{"formula": "Bi3SbGe2O10", "sg": "P1", "xc": "DFT (PBEsol)", "mixing energy relative to Bi2GeO5 and Sb2GeO5 in the Cmc21 structure [meV atom⁻¹]": 1.854}